Computed values

When MgCd4Te5 in I-4m2 (biaxial ε_∥ = -1%, (001) plane) is calculated with DFT-r2SCAN, the volume is 34.7 Å³ per atom.